{"formula": "C2H12Ga2N2", "sg": "P21/c, no. 14", "xc": "HSE06+D3(BJ)", "average electron effective mass [m0]": 1.17}
{"formula": "CrPd12Sn3", "sg": "P4/mmm, no. 123", "xc": "SevenNet-l3i5 (machine-learned potential)", "elastic modulus C44 [GPa]": 63.09, "VRH Poisson's ratio": 0.359, "longitudinal sound speed in the polycrystalline material [km/s]": 4.471, "transverse elastic wave velocity in the polycrystal [km/s]": 2.097, "θD from the mean sound velocity [K]": 277.7}
{"formula": "RbNa2Tl3I6", "sg": "C2/m", "xc": "MS2", "harmonic mean of the directional hole effective masses [m0]": 0.861}
{"formula": "CaPbP2O8", "sg": "C2/c, no. 15", "xc": "MACE-MPA-0+D3(BJ) (machine-learned potential)", "polycrystalline shear modulus in the Voigt-Reuss-Hill approximation [GPa]": 40.10, "Hill-averaged Young's modulus [GPa]": 99.38, "VRH Poisson's ratio": 0.239, "longitudinal sound speed in the polycrystalline material [km/s]": 5.100, "transverse elastic wave velocity in the polycrystal [km/s]": 2.986, "θD from the mean sound velocity [K]": 414.5}
{"formula": "NbIr2", "sg": "Fd-3m, no. 227", "xc": "HSE12", "cell volume per atom [Å^3/atom]": 15.7}
{"formula": "V2NbCu3", "sg": "P4/mmm, no. 123", "xc": "vdW-DF-C09", "E_f [eV per atom]": 0.14}
{"formula": "Li2SiWO6", "sg": "R3, no. 146", "xc": "MS2", "average electron effective mass [m0]": 1.38}
{"formula": "Mn2CoNi9", "sg": "P4/mmm", "xc": "AM05+SOC", "DOS within ~0.4 eV of EF [states/eV per atom]": 1.184, "largest local magnetic moment (spin contribution) [Bohr magnetons]": 3.274, "largest absolute orbital contribution to an atom's magnetic moment [Bohr magnetons]": 0.086}
{"formula": "Ba3Fe2GeO9", "sg": "P-3m1, no. 164", "case": "on the lattice of Ba3Fe2SnO9", "xc": "M06-SX", "largest local magnetic moment (spin contribution) [Bohr magnetons]": 3.985}
{"formula": "CaSnSb2O8", "sg": "Cmmm, no. 65", "xc": "MACE-MPA-0 (machine-learned potential)", "bulk modulus [GPa]": 144}
{"formula": "MnNiGe", "sg": "P63/mmc, no. 194", "case": "spins 90° spiral", "xc": "WC", "net magnetic moment μ [μB per atom]": 0.00}
{"formula": "Zr2O", "sg": "P-3m1", "xc": "r²SCAN+rVV10", "cell volume per atom [Å^3/atom]": 16.0}
{"formula": "Zr2TaS6", "sg": "C2/m", "xc": "r2SCAN", "DOS within ~0.2 eV of EF [states/eV per atom]": 0.323}
{"formula": "CaNi2AlAs", "sg": "I-4m2, no. 119", "xc": "HSE06", "DOS within ~0.2 eV of EF [states/eV per atom]": 0.331}
{"formula": "BaRu2AsP", "sg": "I4mm", "xc": "HSE06", "DOS within ~0.2 eV of EF [states/eV per atom]": 0.251, "polycrystalline shear modulus in the Voigt-Reuss-Hill approximation [GPa]": 51.56, "Hill-averaged Young's modulus [GPa]": 130.2, "elastic modulus C11 [GPa]": 206.8, "elastic modulus C12 [GPa]": 77.14, "elastic modulus C13 [GPa]": 54.13}
{"formula": "Y2Co6Al3B", "sg": "P-6m2, no. 187", "case": "-3% uniaxial strain along [0001]", "xc": "optB88-vdW", "DOS within ~0.4 eV of EF [states/eV per atom]": 0.917, "largest local magnetic moment (spin contribution) [Bohr magnetons]": 0.000}
{"formula": "BaRhIrSn2", "sg": "P4/nmm", "xc": "PBEsol", "remark": "doubtful: the k-mesh, or the interpolation on it, may be too coarse", "DOS within ~0.2 eV of EF [states/eV per atom]": 0.662}
{"formula": "VSnSe4", "sg": "C2/m, no. 12", "case": "on the lattice of VPtSe4", "xc": "PBEsol+DMFT", "theoretical energy band gap [eV]": 0.00}
{"formula": "Pd5Ni4", "sg": "C2/m", "xc": "PBEsol", "DOS within ~0.2 eV of EF [states/eV per atom]": 1.605, "largest local magnetic moment (spin contribution) [Bohr magnetons]": 0.798}
{"formula": "Sc3IrZn2", "sg": "I4/mmm", "xc": "PBEsol", "cell volume per atom [Å^3/atom]": 17.3}
{"formula": "PbPtO4", "sg": "P2/m, no. 10", "case": "on the lattice of SnPtO4", "xc": "PBEsol", "polycrystalline shear modulus in the Voigt-Reuss-Hill approximation [GPa]": 54.71, "Hill-averaged Young's modulus [GPa]": 150.7, "VRH Poisson's ratio": 0.377, "longitudinal sound speed in the polycrystalline material [km/s]": 4.967, "transverse elastic wave velocity in the polycrystal [km/s]": 2.205}
{"formula": "CuGaClBr3", "sg": "P1", "xc": "DD-r²SCANH", "theoretical energy band gap [eV]": 4.48}
{"formula": "Si2CGe", "sg": "Pmc21", "case": "-1.5% biaxial strain in the (100) plane", "xc": "GFN1-xTB (tight binding)", "remark": "doubtful: the gap is so narrow that the bands may be crossed or inverted", "theoretical direct band gap [eV]": 0.171}
{"formula": "Mg2SnSiN4", "sg": "I-4, no. 82", "case": "-3% biaxial strain in the (001) plane", "xc": "PBEsol", "lowest zone-centre optic mode frequency (negative when imaginary) [cm-1]": 215.3, "average ε∞": 5.247, "polarization-averaged long-wavelength refractive index": 2.291, "birefringence n∥ − n⊥ relative to the optic axis": 0.090}